## wurtzite Al₀.₇₅Sc₀.₂₅N alloyed with Ga at 16.7% of the cation sites, (0001) thin film under 0% biaxial strain, one quasirandom Al₂₈Sc₁₂Ga₈N₄₈ supercell
r²SCAN+rVV10 results
mean Al charge state from Bader partitioning, positive for electron loss: 2.49 e
mean Ga charge state from Bader partitioning, positive for electron loss: 1.65 e
mean Sc charge state from Bader partitioning, positive for electron loss: 1.89 e
mean N charge state from Bader partitioning, positive for electron loss: -2.20 e

## clean Mo(110), reaction [C6H5N]H* + SiH3(NiPr2) → [C6H5N]SiH3* + HNiPr2 (SiH3(NiPr2) = (diisopropylamino)silane) at a full inhibitor layer of aniline (bound by aniline → C6H6N* + ½ H2; 2.6 per nm²), 1.54 nm² supercell, gas pressure 10 Pa
transition-state theory on rev-vdW-DF2//r²SCAN+rVV10 results
remark: not checked against measurements; an unconfirmed saddle; with estimated vibrations
base-10 logarithm of the per-site net rate in s⁻¹ at 150 °C, assuming no competing reactions: -16.8
base-10 logarithm of the per-site net rate in s⁻¹ at 250 °C, assuming no competing reactions: -14.0
base-10 logarithm of the per-site net rate in s⁻¹ at 350 °C, assuming no competing reactions: -11.9

## V_N in the a-Ta₂O₅/TiN(001) stack (two TiN(001) electrodes, O excess of 5.2 nm⁻²), interface 1, first electrode layer from the oxide, 5 titanium neighbours, N = 8.6×10¹³ cm⁻²
LAK results
remark: one site in one model; not checked against measurements
E_f(EF,electrode) relative to molecular N₂: 2.56 eV

## gas-phase dissociative ionization e⁻ + AlMe2(OSiH3) → AlMe(OSiH3)⁺ + CH3 + 2 e⁻
B2GP-PLYP-D3(BJ)//ωB97X-D3(BJ) results
remark: not checked against measurements
0 K thermochemical limit for the reaction: 9.93 eV

## Hf(OtBu)4 adsorbed on bare W(110), non-dissociative adsorption, θ = 0.67 nm⁻²
r²SCAN+rVV10 results
remark: this method missed its lab check
E_slab+ads − E_slab − E_ads,free: -3.38 eV

## BH3 adsorbed on amorphous SiO2 with 4.1 OH per nm², coverage 0.69 per nm², intact
r²SCAN+rVV10 results
remark: one small patch, and a learned potential made the glass; the surface is metastable, as it has a lower form; at best metastable, as a reacted form is lower in r2SCAN+rVV10
shortest B(adsorbate)-O(surface) bond length: 1.65 Å
largest change in B-H bond length on adsorption: 0.036 Å

## dissociative ionization of gaseous Nb(NH₂) by electron impact yielding Nb⁺ + NH₂ + 2 e⁻
CCSD(T)//ωB97X-D3(BJ) results
remark: not checked against measurements; an atom's spin-orbit lowering may be too small
0 K thermochemical limit for the reaction: 10.67 eV

## Al-Sc compound Al₃Sc [Pm3̄m, cubic], freestanding 0.61-nm-thick (100)-oriented thin film, ordered array of 6 chlorine adatoms per nm² on the upper face of 3 atomic layers ending in aluminum on both sides
PBEsol on rescaled r²SCAN geometries results
remark: this method missed its lab check on elements' work functions
average work function of the top and bottom surfaces: 4.32 eV

## gas-phase dissociative electron attachment e⁻ + AlMe(OSiH3) → AlMe + SiH3O⁻
ωB97M-V//ωB97X-D3(BJ) results
remark: not checked against measurements
0 K thermochemical limit for the reaction: 0.93 eV

## C [Fd-3m], vacancy of C, net spin 1 μB at charge +1 and 0 μB at charge 0
r2SCAN meta-GGA results
remark: the spin is unsure; may be a broken-symmetry spin state; such energies were too low in their lab check
vertical emission energy for radiative electron capture at charge state +1: 3.87 eV
vertical photoionisation energy for electron release from charge state 0: 4.07 eV
vertical transition energy for radiative hole capture, initial charge state 0: 0.28 eV
vertical optical ionization energy, hole to the valence band, initial charge state +1: 0.48 eV

## bilayer of a-Al₂O₃ on top of a-InGaZn₄O₇, O vacancy with added 2 H (charge +4; 1.6 Å into the amorphous Al2O3 from the interface; nearest its centre are O at 1.3 Å, H at 1.4 Å and O at 1.8 Å) in a stack
PBEsol on HSE06 geometries results
remark: atoms' shifts narrowly missed their lab check; one small model of the interface; includes a wider rearrangement of the stack; atoms move off their sites; the passivant doesn't stay bonded at the defect
defect-induced initial-state O 1s core-level shift for one atom 1.3 Å from the defect center: 3.73 eV
defect-induced initial-state O 1s core-level shift for one atom 1.8 Å from the defect center: 2.08 eV
defect-induced initial-state Al 2p core-level shift for one atom 1.8 Å from the defect center: 1.50 eV
defect-induced initial-state Al 2p core-level shift for one atom 2.3 Å from the defect center: 1.56 eV
defect-induced initial-state O 1s core-level shift for one atom 2.5 Å from the defect center: 1.18 eV
defect-induced initial-state O 1s core-level shift for one atom 2.7 Å from the defect center: 1.55 eV

## the aqueous cleavage of the Ta-O bond of TaO(OH)2-OTaO(OH)2 (a cluster model of Ta2O5) by HF, 3 further explicit waters, etchant at 1 mol/L, a path on which the metal first binds the new group
PBE0-D3(BJ)/SMD//B3LYP-D4 results
remark: this method missed its lab check; includes the metal's uptake of water; the metal may hold too few waters; forms with a further bridge, which can be much lower, were left out
relative Gibbs energy of the pre-reactive complex (25 °C, separated reactants as zero): -32.3 kJ/mol
activation free energy from the separated reactants to the first transition state (Ta–F bond formation) at 25 °C: -10.3 kJ/mol
Gibbs free energy of the first intermediate (bond intact, new non-water ligand on the metal) relative to the separated reactants at 25 °C: -101.5 kJ/mol
ΔG(TS2, 2 H transfers) vs. separated reactants at 25 °C: -38.0 kJ/mol
ΔG(IM2) relative to isolated reactants (bond unbroken, new metal-bound group other than H₂O, T = 25 °C): -73.8 kJ/mol
Gibbs energy ΔG of the Ta–O bond-breaking transition state TS3 at 25 °C referenced to infinitely separated reactants: -19.1 kJ/mol

## gaseous SnF3(py), name: trifluoro(pyridine)tin
ωB97M-V//ωB97X-D3(BJ) results
remark: not checked against measurements
EA_ad (anion is a loosely bound fragment complex): 3.59 eV

## TaC [Fm-3m], Mn migration by the vacancy mechanism, on C's site, paired with a vacancy of C
r2SCAN meta-GGA results
remark: this method missed its lab check
activation energy for diffusion with a frozen-in vacancy concentration: 1.99 eV

## InGaZnO4 [P2/m], vacancy of O next to a vacancy of Zn, with its cations ordered, on the O site with 2 Ga + 2 Zn neighbours at a mean 1.99 Å, net spin 0 μB at charge +2 and 1 μB at charge +1, in a metastable form at charge +1
HSE06 hybrid DFT results
remark: one charge is never the lowest (negative U); such energies were too low in their lab check
vertical photoionisation energy for electron release from charge state +1: 1.46 eV
vertical transition energy for radiative hole capture, initial charge state +1: 1.56 eV

## a free-standing (101) film of 5 cation layers cut from tetragonal (P42/nmc) HfO2, indexed on a 3.6 × 3.6 × 5.2 Å cell, with 1 HCl taken up on each face per 45 Å² cell
r²SCAN+rVV10 results
remark: the same calculation in HSE06 missed its lab check; sensitive to the arrangement of H; the k-mesh can miss a band edge
ionization energy from the bulk VBM averaged over both surfaces: 8.14 eV

## wurtzite InN [P63mc], Ge on In's site, charge +1, no free-carrier scattering, 1e20 defects/cm³, averaged over directions
r²SCAN + T-matrix and Boltzmann transport results
remark: this method missed its lab check on dopants that give free carriers; the defect's scattering is probably a little low
lattice thermal conductivity κL at 200 K: 104 W/m-K
lattice thermal conductivity κL at 400 K: 52.2 W/m-K
lattice thermal conductivity κL at 600 K: 35.1 W/m-K

## an O vacancy in amorphous In-Ga-Zn oxide (In:Ga:Zn = 2:1:3), 162-atom sample no. 3
r2SCAN meta-GGA results
remark: a learned potential made the glass; not checked against measurements; the RPA puts such levels lower in energy; corrected for the glass's own relaxation
thermodynamic (+2/0) level measured downwards from the conduction band minimum, with the site optimized separately for each charge state: -0.76 eV

## the reaction CH2CHCH* → CHCHCH* + H* on Si-terminated TaSi2(10-12)
optB88-vdW//rev-vdW-DF2 results
remark: not checked against measurements
energy change of the surface reaction, each species adsorbed on its own: -0.43 eV

## gas-phase reaction iPr-dad → CH3CH(CH3)NCHCHN + CH3CHCH3, iPr-dad: 1,4-diisopropyl-1,4-diazabutadiene
ωB97M-V//PBE0-D3(BJ) results
remark: not checked against measurements
enthalpy of reaction at 298 K: 320.3 kJ/mol

## polar Pca2₁ phase of Hf₀.₇₅Zr₀.₂₅O₂ with 12.5 cat.% Al and compensating vacancies on 3.12% of O sites, mechanically free, single Hf₂₁Zr₇Al₄O₆₂ SQS, monodomain, long axis as 1, polarization as 3, sign of P taken from the fluorite reference
HSE06 hybrid DFT results
remark: not checked against measurements
elastic stiffness constant C11: 213 GPa
elastic stiffness constant C22: 371 GPa
elastic stiffness constant C33: 330 GPa
elastic stiffness constant C23: 123 GPa
elastic stiffness constant C13: 34 GPa
elastic stiffness constant C12: 104 GPa

## antipolar orthorhombic (Pbca) ZrO₂ doped with 6.25 cat.% Ni, charge-compensated by oxygen vacancies on 3.12% of the O sites, zero stress, one Zr₃₀Ni₂O₆₂ special quasirandom structure (SQS)
DFT-LDA results
remark: not checked against measurements
ΔE relative to the polar Pca2_1 phase: -5.6 meV per formula unit

## CO-precovered Ru(0001) (7.9 CO per nm²) with adsorbed RuO₄, cell cross-section 1.02 nm^2
rev-vdW-DF2 results
remark: this method missed its lab check on clean surfaces; a bond is so stretched that an adsorbate may be little more than its pieces; an adsorbed state may be short-lived; it may split as it lands; a ligand has nearly left the adsorbed molecule
chemisorption or physisorption energy (negative if bound): -3.59 eV
adsorption energy penalty vs. the clean surface (positive = weaker binding): 1.11 eV

## intermediate in the aqueous cleavage of the Si-O bond of Si(OH)-O at a corner of the prism Si6O9, on the edge between its two triangles, whose other corners bear H (a cluster model of SiO2) by H3PO4, 3 further explicit waters, etchant at 1 mol/L, associative path; at this point: adduct
B3LYP-D4/C-PCM results
interatomic distance r(Si-O) for the bond to the departing group: 1.669 Å